Simulation summary

Calculations on RuO4 adsorbed on bare Ru(0001) (1.01 nm² cell) with r²SCAN+rVV10 (remark: a lower, reacted state exists) yield a change in the cell's dipole moment on adsorption (positive if its positive end points outward) of -0.18 e Å, a change in work function on adsorption of 0.29 eV, a zero-point correction to the adsorption energy of -0.03 eV and a harmonic entropy of adsorption (250 °C, 1 bar) of -168 J/(mol K).

Calculations on MoOCl4 adsorbed on bare Cu(100) (1.01 nm² cell) with r²SCAN+rVV10 (remark: a structure isn't fully relaxed) yield a change in the cell's dipole moment on adsorption (positive if its positive end points outward) of -0.31 e Å, a change in work function on adsorption of 0.47 eV, a zero-point correction to the adsorption energy of 0.01 eV and a harmonic entropy of adsorption (250 °C, 1 bar) of -181 J/(mol K).

Calculations on tricarbonyl(cycloheptatriene)molybdenum adsorbed on clean C54-TiSi2(001) surface (lateral cell area: 1.57 nm²) with r²SCAN+rVV10 (remark: a lower, reacted state exists; includes a rearrangement of the surface; the adsorbed molecule has a nearly broken bond; the slab has a lower form) yield a change in the cell's dipole moment on adsorption (positive if its positive end points outward) of -0.05 e Å, a change in work function on adsorption of 0.02 eV, a zero-point correction to the adsorption energy of -0.06 eV and a harmonic entropy of adsorption (250 °C, 1 bar) of -233 J/(mol K).

Calculations on (ethylcyclopentadienyl)(pyrrolyl)ruthenium adsorbed on methylated a-SiO2 representing SiOCH, with surface densities of 2.8 nm⁻² for Si-CH3 and 1.4 nm⁻² for OH (lateral cell area: 1.45 nm²) with r²SCAN+rVV10 (remark: one patch of a glass that a learned potential made; the slab may have a lower form) yield a change in the cell's dipole moment on adsorption (positive if its positive end points outward) of 0.27 e Å, a zero-point correction to the adsorption energy of 0.04 eV and a harmonic entropy of adsorption (250 °C, 1 bar) of -200 J/(mol K).

With r²SCAN+rVV10, we obtain for Mo(C6H6)2 adsorbed on β-Si3N4(0001) with 6.0 OH and 6.0 NH per nm² (1.50 nm² cell) (remark: the slab has a lower form) a change in the cell's dipole moment on adsorption (positive if its positive end points outward) of 0.63 e Å, a zero-point correction to the adsorption energy of 0.04 eV and a harmonic entropy of adsorption (250 °C, 1 bar) of -166 J/(mol K).

Calculations on HfCl4 adsorbed on bare TiN(100) surface (lateral cell area: 1.16 nm²) with r²SCAN+rVV10 yield a change in the cell's dipole moment on adsorption (positive if its positive end points outward) of -0.60 e Å, a change in work function on adsorption of 0.88 eV, a zero-point correction to the adsorption energy of 0.04 eV and a harmonic entropy of adsorption (250 °C, 1 bar) of -200 J/(mol K).

Calculations on SnCl4 adsorbed on Si(100)-(2×1), with one Cl on each dimer atom (1.18 nm² cell) with r²SCAN+rVV10 yield a change in the cell's dipole moment on adsorption (positive if its positive end points outward) of -0.06 e Å, a zero-point correction to the adsorption energy of 0.01 eV and a harmonic entropy of adsorption (250 °C, 1 bar) of -154 J/(mol K).

Calculations on MoCl5 adsorbed on clean Pt(111) surface (lateral cell area: 1.07 nm²) with r²SCAN+rVV10 (remark: includes a change of the surface's moments; its electronic state is in doubt) yield a change in the cell's dipole moment on adsorption (positive if its positive end points outward) of -0.15 e Å, a change in work function on adsorption of 0.26 eV, a zero-point correction to the adsorption energy of 0.02 eV and a harmonic entropy of adsorption (250 °C, 1 bar) of -195 J/(mol K).

With r²SCAN+rVV10, we obtain for phenylphosphonic acid adsorbed on bare Mo(110) (1.12 nm² cell) a change in the cell's dipole moment on adsorption (positive if its positive end points outward) of 0.81 e Å, a change in work function on adsorption of -1.35 eV, a zero-point correction to the adsorption energy of -0.11 eV and a harmonic entropy of adsorption (250 °C, 1 bar) of -231 J/(mol K).

With r²SCAN+rVV10, we obtain for tricarbonyl(trimethylenemethane)ruthenium adsorbed on OH-terminated a-MoO3 (4.1 OH/nm²) as a model for molybdenum native oxide (lateral cell area: 1.46 nm²) (remark: one patch of a glass that a learned potential made) a change in the cell's dipole moment on adsorption (positive if its positive end points outward) of 0.11 e Å, a zero-point correction to the adsorption energy of 0.02 eV and a harmonic entropy of adsorption (250 °C, 1 bar) of -178 J/(mol K).

With r²SCAN+rVV10, we obtain for H2O adsorbed on a full inhibitor layer of 3-hexyne (bound by hexyne + H* → C6H11*; 2.7 per nm²) on amorphous TiO2 with 4.1 OH per nm² (1.46 nm² cell) (remark: one patch of a glass that a learned potential made) a change in the cell's dipole moment on adsorption (positive if its positive end points outward) of 0.20 e Å, a zero-point correction to the adsorption energy of 0.10 eV and a harmonic entropy of adsorption (250 °C, 1 bar) of -148 J/(mol K).

With r²SCAN+rVV10, we obtain for tris(dimethylamino)(methyl)silane adsorbed on clean W(110) surface (lateral cell area: 1.13 nm²) a change in the cell's dipole moment on adsorption (positive if its positive end points outward) of 1.19 e Å, a change in work function on adsorption of -1.92 eV, a zero-point correction to the adsorption energy of 0.07 eV and a harmonic entropy of adsorption (250 °C, 1 bar) of -264 J/(mol K).

Calculations on tetrakis(dimethylamido)titanium adsorbed on amorphous HfO2 with 6.7 OH per nm² (1.19 nm² cell) with r²SCAN+rVV10 (remark: includes a rearrangement of the surface; one patch of a glass that a learned potential made) yield a change in the cell's dipole moment on adsorption (positive if its positive end points outward) of 0.27 e Å, a zero-point correction to the adsorption energy of 0.14 eV and a harmonic entropy of adsorption (250 °C, 1 bar) of -278 J/(mol K).

With r²SCAN+rVV10, we obtain for (benzene)(1,3-cyclohexadiene)ruthenium adsorbed on amorphous WO3 surface bearing 4.1 OH groups per square nanometer, a model of the native oxide on W metal (lateral cell area: 1.46 nm²) (remark: one patch of a glass that a learned potential made) a change in the cell's dipole moment on adsorption (positive if its positive end points outward) of 0.61 e Å, a zero-point correction to the adsorption energy of 0.05 eV and a harmonic entropy of adsorption (250 °C, 1 bar) of -194 J/(mol K).

With r²SCAN+rVV10, we obtain for tetrakis(ethylmethylamido)hafnium adsorbed on Cu2O(100) with 5.6 bridging OH/nm² (model of native copper oxide) (lateral cell area: 1.43 nm²) a change in the cell's dipole moment on adsorption (positive if its positive end points outward) of 0.08 e Å, a zero-point correction to the adsorption energy of 0.05 eV and a harmonic entropy of adsorption (250 °C, 1 bar) of -266 J/(mol K).

Calculations on H2 adsorbed on a full inhibitor layer of aniline (bound by aniline + OH* → C6H6N* + H2O; 3.6 per nm²) on native oxide of Co metal (wurtzite CoO(0001) model, 5.7 bridging OH groups per nm²) (lateral cell area: 1.40 nm²) with r²SCAN+rVV10 (remark: includes a rearrangement of the surface; the reference surface relaxed to a lower form) yield a change in the cell's dipole moment on adsorption (positive if its positive end points outward) of 0.01 e Å, a zero-point correction to the adsorption energy of 0.07 eV and a harmonic entropy of adsorption (250 °C, 1 bar) of -84 J/(mol K).

Calculations on CF3C2H4SH adsorbed on a-Al2O3 with a surface OH coverage of 7.2 per nm² (lateral cell area: 1.11 nm²) with r²SCAN+rVV10 (remark: one patch of a glass that a learned potential made; the slab has a lower form) yield a change in the cell's dipole moment on adsorption (positive if its positive end points outward) of 0.21 e Å, a zero-point correction to the adsorption energy of 0.06 eV and a harmonic entropy of adsorption (250 °C, 1 bar) of -190 J/(mol K).

With r²SCAN+rVV10, we obtain for BCl3 adsorbed on bare Ge(100), with buckled dimers (p(2×2)) (1.28 nm² cell) (remark: the adsorbed molecule has a nearly broken bond) a change in the cell's dipole moment on adsorption (positive if its positive end points outward) of -0.37 e Å, a zero-point correction to the adsorption energy of -0.02 eV and a harmonic entropy of adsorption (250 °C, 1 bar) of -148 J/(mol K).

Calculations on H2 adsorbed on bare NiAl(110) surface (lateral cell area: 0.92 nm²) with r²SCAN+rVV10 yield a change in the cell's dipole moment on adsorption (positive if its positive end points outward) of 0.13 e Å, a change in work function on adsorption of -0.26 eV, a zero-point correction to the adsorption energy of 0.09 eV and a harmonic entropy of adsorption (250 °C, 1 bar) of -105 J/(mol K).

With r²SCAN+rVV10, we obtain for HfI4 adsorbed on clean Co(0001) surface (lateral cell area: 0.84 nm²) a change in the cell's dipole moment on adsorption (positive if its positive end points outward) of 0.46 e Å, a change in work function on adsorption of -1.00 eV, a zero-point correction to the adsorption energy of 0.00 eV and a harmonic entropy of adsorption (250 °C, 1 bar) of -185 J/(mol K).